Computed values

c-silicon, Te<sub>Si</sub>-V<sub>Si</sub> pair, charge +1, spin 1/2, about Cs symmetry, nucleus: Si with 3 Si at 2.35 to 2.48 Å, 3.7 Å from the atom with the most spin, mean of 2 alike / DD-PBE0 on HSE06 geometries (remark: the isotropic part lacks core polarization) / isotropic hyperfine constant a(²⁹Si): -28.5 MHz / ²⁹Si anisotropic hyperfine parameter b (with A∥ = a + 2b): -2.16 MHz
gaseous AlCl2(hfac)⁺, doublet, cation of: dichloro(hexafluoroacetylacetonato)aluminium / ωB97X-D3(BJ) / net Hirshfeld charge on the Al atom: 0.54 e / Hirshfeld charge q(Cl) per atom: -0.13 e / Hirshfeld charge on the hexafluoroacetylacetonato ligand: 0.73 e / net Hirshfeld spin population at the Al site: 0.01 / Hirshfeld spin density on each chlorine atom: 0.01 / Hirshfeld spin population on the hexafluoroacetylacetonato ligand: 0.97
a free-standing (011) film of 8 cation layers cut from monoclinic (P21/c) HfO2, with 1 × (O replaced by NH) on each face per 37 Å² cell / r2SCAN+rVV10 (remark: not checked against measurements) / interlayer spacing between cation layers 1 and 2 (numbered from the surface, averaged over both faces): 1.291 angstrom / interlayer spacing between cation layers 2 and 3 (numbered from the surface, averaged over both faces): 2.244 angstrom / interlayer spacing between cation layers 3 and 4 (numbered from the surface, averaged over both faces): 1.484 angstrom / interlayer spacing between cation layers 4 and 5 (numbered from the surface, averaged over both faces): 2.166 angstrom
SrPb3 [Pm-3m], r2SCAN structure / r²SCAN (remark: the lattice has imaginary phonons at 295 K in one or more functionals) / areal ballistic conductance for transport normal to the (001) plane: 0.285 ×10¹⁵ S/m² / areal ballistic conductance for transport normal to the (110) plane: 0.297 ×10¹⁵ S/m² / areal ballistic conductance for transport normal to the (111) plane: 0.295 ×10¹⁵ S/m²
(0001) surface of β-Si<sub>3</sub>N<sub>4</sub> with NH<sub>2</sub> and NH coverages of 6.0 and 6.0 nm⁻², O atom (in C4H10AlO; bonded to C and Al; accepting 3 H bonds from N) of the adsorbed product of the step N-H* + AlMe2(OiPr) → N-AlMe(OiPr)* + CH4, surface coverage 0.67 nm⁻² / r2SCAN ΔSCF on r2SCAN+rVV10 geometries (remark: not checked against measurements; the product may have lower forms) / O 1s XPS chemical shift vs. the O atom bonded to C and Al in gas-phase dimethylaluminium isopropoxide (DMAI): -2.04 eV / initial-state part of the O 1s shift (relative to O bonded to C and Al in gaseous AlMe2(OiPr)): -0.85 eV / final-state (screening) part of the O 1s shift (relative to O bonded to C and Al in gaseous AlMe2(OiPr)): -1.19 eV
a shorted capacitor of polar (Pca21) ZrO2 (001) between N-ended MoN(0001) electrodes, 8 cation planes thick, NiAs-type MoN strained to fit the film, abrupt single-domain model, polarization counted from cubic fluorite / HSE06 band edges on the r2SCAN+rVV10 line-up (remark: this method missed its lab check; the electrode is strained by up to 7.6%; an electrode reconstructed) / electron injection barrier at the electrode from which the polarization points away: 2.09 eV / electron injection barrier at the electrode to which the polarization points: 3.59 eV / hole Schottky barrier height with polarization pointing away from the interface: 3.47 eV / hole injection barrier at the electrode to which the polarization points: 1.97 eV
pair of neutral Ca and Zr atoms in vacuum, state: lowest found, energy reference: free atoms / scalar-relativistic PBE0 (remark: not checked against measurements) / E<sub>int</sub> at R = 0.25 Å: 8552.1 eV / E<sub>int</sub> at R = 0.3 Å: 5640.7 eV / E<sub>int</sub> at R = 0.35 Å: 3929.0 eV / E<sub>int</sub> at R = 0.4 Å: 2714.0 eV / E<sub>int</sub> at R = 0.45 Å: 1931.5 eV / E<sub>int</sub> at R = 0.5 Å: 1421.5 eV
*AlI<sub>3</sub> + *ScI<sub>3</sub> → *AlI<sub>4</sub> + *ScI<sub>2</sub> on the mixed Al/Sc-terminated Al<sub>3</sub>Sc(111) surface / r2SCAN+rVV10//rev-vdW-DF2 (remark: this method puts whole depositions too far uphill) / reaction energy with each species adsorbed separately: 1.69 eV